Simulation summary

Formula & Symmetry & Theory & Result & measured \\
\hline
AlGaTeS & P3m1, no. 156 & HSE06 & optical permittivity ε$_{opt}$ 6.66; index of refraction 2.58; refractive index anisotropy (Δn) 0.440; sub-gap reflectivity R 0.195; electronic dipole polarizability 16.3 Å³ per formula unit & - \\
GaCrWO6 & P42nm & r2SCAN+U and HSE06 & optical permittivity ε$_{opt}$ 5.18; ionic contribution to the dielectric constant 16.0; index of refraction 2.28; refractive index anisotropy (Δn) 0.125; sub-gap reflectivity R 0.152; electronic dipole polarizability 13.0 Å³ per formula unit & - \\
Al$_3$AgAs$_2$Se$_2$ & P$\bar{4}$m2, no. 115 & r2SCAN & optical permittivity ε$_{opt}$ 7.05; ionic contribution to the dielectric constant 2.17; index of refraction 2.66; refractive index anisotropy (Δn) 0.026; sub-gap reflectivity R 0.205; electronic dipole polarizability 30.4 Å³ per formula unit & - \\
double perovskite strontium copper tellurate & - & HSE06 & optical permittivity ε$_{opt}$ 3.92; index of refraction 1.98; refractive index anisotropy (Δn) 0.064; sub-gap reflectivity R 0.108; electronic dipole polarizability 14.8 Å³ per formula unit & - \\
Ca5(PO4)3F & P63/m & r2SCAN & optical permittivity ε$_{opt}$ 2.76; ionic contribution to the dielectric constant 7.04; index of refraction 1.66; refractive index anisotropy (Δn) 0.002; sub-gap reflectivity R 0.062; electronic dipole polarizability 23.0 Å³ per formula unit & electronic permittivity = 2.67 (apatite, along c), refractive index = 1.63 (single crystal, at 587.6 nm), size of the birefringence = 0.003 (fluorapatite, synthetic) \\
Na$_6$(PO$_4$)$_2$·H$_2$O & C2/c, no. 15 & HSE06 & optical permittivity ε$_{opt}$ 2.26; index of refraction 1.50; refractive index anisotropy (Δn) 0.026; sub-gap reflectivity R 0.040; electronic dipole polarizability 14.9 Å³ per formula unit & Na6(PO4)2(H2O)1 (phase not stated): refractive index = 1.499 (at 589 nm, in the basal plane) \\
CrMn$_5$O$_8$ & C2/m, no. 12 & r2SCAN+U and HSE06 & optical permittivity ε$_{opt}$ 4.74; ionic contribution to the dielectric constant 5.98; index of refraction 2.18; refractive index anisotropy (Δn) 0.246; sub-gap reflectivity R 0.137; electronic dipole polarizability 20.6 Å³ per formula unit & - \\
hexagonal GaNaCs$_2$F$_6$ & - & HSE06 & optical permittivity ε$_{opt}$ 2.17; index of refraction 1.47; refractive index anisotropy (Δn) 0.006; sub-gap reflectivity R 0.037; electronic dipole polarizability 11.3 Å³ per formula unit & - \\
ScFeSr$_2$O$_5$ & Cmc2$_1$, no. 36 & r2SCAN+U and HSE06 & optical permittivity ε$_{opt}$ 3.96; ionic contribution to the dielectric constant 13.3; index of refraction 1.99; refractive index anisotropy (Δn) 0.085; sub-gap reflectivity R 0.110; electronic dipole polarizability 14.3 Å³ per formula unit & - \\
RhSbSe & P2$_1$3, no. 198 & HSE06 & optical permittivity ε$_{opt}$ 17.5; index of refraction 4.19; refractive index anisotropy (Δn) 0.000; sub-gap reflectivity R 0.378; electronic dipole polarizability 12.2 Å³ per formula unit & - \\
ScYLa$_2$Se$_6$ & P2$_1$/c, no. 14 & HSE06 & optical permittivity ε$_{opt}$ 7.26; index of refraction 2.69; refractive index anisotropy (Δn) 0.079; sub-gap reflectivity R 0.210; electronic dipole polarizability 43.3 Å³ per formula unit & - \\
CuTeF6 & P-1 & r2SCAN and HSE06 & optical permittivity ε$_{opt}$ 2.80; ionic contribution to the dielectric constant 10.3; index of refraction 1.67; refractive index anisotropy (Δn) 0.115; sub-gap reflectivity R 0.063; electronic dipole polarizability 10.3 Å³ per formula unit & - \\